Relaxed structures from a DFT study of P substituting for Ni at the coincidence interface of NiAl(110) with two sheets of graphene

They can include metastable forms and reference structures, such as a clean host or a free molecule. Learned potentials proposed many of the starting structures, and made any amorphous part.

A slab (Al54C80Ni54), relaxed in r2SCAN+rVV10 with the first 58 atoms held:
188
Lattice="8.5725 0 0 0 12.1234 0 0 0 30.2" pbc="T T F"
C 2.044 1.199 9.864
C 3.47 1.199 9.864
C 6.331 1.199 9.865
C 7.757 1.199 9.866
C 1.327 2.412 9.865
C 4.187 2.412 9.863
C 5.614 2.412 9.862
C 8.474 2.412 9.865
C 2.045 3.624 9.863
C 3.47 3.624 9.86
C 6.331 3.624 9.861
C 7.756 3.624 9.864
C 1.327 4.836 9.861
C 4.188 4.836 9.86
C 5.614 4.836 9.861
C 8.475 4.836 9.862
C 2.044 6.049 9.86
C 3.47 6.049 9.861
C 6.331 6.049 9.863
C 7.757 6.049 9.862
C 1.327 7.261 9.861
C 4.188 7.262 9.86
C 5.614 7.262 9.861
C 8.475 7.261 9.862
C 2.045 8.473 9.863
C 3.47 8.473 9.86
C 6.331 8.473 9.861
C 7.756 8.473 9.864
C 1.327 9.686 9.865
C 4.187 9.686 9.863
C 5.614 9.685 9.862
C 8.474 9.686 9.865
C 2.044 10.899 9.864
C 3.47 10.899 9.864
C 6.331 10.898 9.865
C 7.757 10.898 9.866
C 1.327 12.11 9.864
C 4.188 12.11 9.863
C 5.613 12.11 9.865
C 8.475 12.11 9.866
Al 0.838 2.009 13.417
Al 3.696 2.007 13.418
Al 6.553 2.006 13.42
Al 0.839 6.049 13.422
Al 3.695 6.049 13.416
Al 6.554 6.049 13.416
Al 0.838 10.088 13.417
Al 3.696 10.09 13.418
Al 6.553 10.091 13.42
Ni 2.267 4.027 13.597
Ni 5.124 4.03 13.598
Ni 7.98 4.028 13.596
Ni 2.267 8.07 13.597
Ni 5.124 8.068 13.598
Ni 7.98 8.07 13.596
Ni 2.263 12.11 13.598
Ni 5.123 12.11 13.597
Ni 7.985 12.11 13.596
C 0.538 1.147 6.492
C 3.399 1.148 6.492
C 4.824 1.147 6.492
C 7.686 1.148 6.493
C 1.256 2.36 6.492
C 2.681 2.36 6.492
C 5.543 2.36 6.492
C 6.967 2.36 6.492
C 0.538 3.572 6.491
C 3.399 3.572 6.491
C 4.824 3.572 6.491
C 7.686 3.572 6.491
C 1.256 4.785 6.49
C 2.681 4.784 6.49
C 5.543 4.785 6.49
C 6.967 4.784 6.49
C 0.538 5.997 6.49
C 3.399 5.997 6.49
C 4.824 5.997 6.49
C 7.686 5.997 6.49
C 1.256 7.209 6.49
C 2.681 7.209 6.49
C 5.543 7.209 6.49
C 6.967 7.209 6.49
C 0.538 8.421 6.491
C 3.399 8.422 6.491
C 4.824 8.421 6.491
C 7.686 8.422 6.491
C 1.256 9.634 6.492
C 2.681 9.634 6.492
C 5.543 9.634 6.492
C 6.967 9.634 6.492
C 0.538 10.846 6.493
C 3.399 10.846 6.492
C 4.824 10.846 6.492
C 7.686 10.846 6.493
C 1.256 12.059 6.493
C 2.681 12.058 6.493
C 5.543 12.059 6.493
C 6.967 12.058 6.493
Ni 2.266 2.008 15.533
Ni 5.124 2.007 15.533
Ni 7.982 2.008 15.533
Al 0.837 4.028 15.511
Al 3.695 4.028 15.511
Al 6.553 4.028 15.511
Ni 2.267 6.049 15.534
Ni 5.124 6.049 15.533
Ni 7.981 6.049 15.533
Al 0.837 8.069 15.511
Al 3.695 8.069 15.512
Al 6.553 8.069 15.512
Ni 2.266 10.09 15.534
Ni 5.124 10.09 15.534
Ni 7.982 10.09 15.534
Al 0.837 12.11 15.512
Al 3.695 12.11 15.511
Al 6.553 12.11 15.511
Al 0.838 2.008 17.545
Al 3.695 2.007 17.544
Al 6.553 2.007 17.544
Ni 2.267 4.028 17.525
Ni 5.124 4.028 17.525
Ni 7.982 4.028 17.525
Al 0.838 6.049 17.544
Al 3.696 6.049 17.545
Al 6.553 6.049 17.545
Ni 2.266 8.069 17.525
Ni 5.124 8.069 17.526
Ni 7.982 8.069 17.525
Al 0.838 10.09 17.545
Al 3.695 10.09 17.545
Al 6.553 10.09 17.545
Ni 2.267 12.11 17.526
Ni 5.124 12.11 17.525
Ni 7.982 12.11 17.526
Ni 2.267 2.008 19.573
Ni 5.125 2.007 19.573
Ni 7.982 2.007 19.573
Al 0.838 4.028 19.555
Al 3.696 4.028 19.555
Al 6.553 4.028 19.555
Ni 2.267 6.048 19.572
Ni 5.124 6.049 19.573
Ni 7.982 6.049 19.573
Al 0.838 8.069 19.555
Al 3.696 8.069 19.555
Al 6.553 8.069 19.555
Ni 2.267 10.09 19.573
Ni 5.124 10.09 19.573
Ni 7.982 10.09 19.573
Al 0.838 12.11 19.555
Al 3.696 12.11 19.555
Al 6.553 12.11 19.555
Al 0.838 2.007 21.586
Al 3.696 2.007 21.586
Al 6.553 2.007 21.586
Ni 2.267 4.028 21.568
Ni 5.125 4.028 21.568
Ni 7.982 4.028 21.568
Al 0.838 6.048 21.586
Al 3.696 6.048 21.586
Al 6.553 6.049 21.586
Ni 2.267 8.069 21.568
Ni 5.125 8.069 21.568
Ni 7.982 8.069 21.568
Al 0.838 10.09 21.586
Al 3.696 10.09 21.586
Al 6.553 10.09 21.586
Ni 2.267 12.11 21.568
Ni 5.125 12.11 21.568
Ni 7.982 12.11 21.568
Ni 2.267 2.007 23.496
Ni 5.125 2.007 23.496
Ni 7.982 2.007 23.496
Ni 2.267 6.048 23.496
Ni 5.125 6.048 23.496
Ni 7.982 6.049 23.496
Ni 2.267 10.09 23.497
Ni 5.125 10.09 23.497
Ni 7.982 10.09 23.497
Al 0.838 4.028 23.69
Al 3.696 4.028 23.69
Al 6.553 4.028 23.69
Al 0.838 8.069 23.69
Al 3.696 8.069 23.69
Al 6.553 8.069 23.69
Al 0.838 12.11 23.69
Al 3.696 12.11 23.69
Al 6.553 12.11 23.69
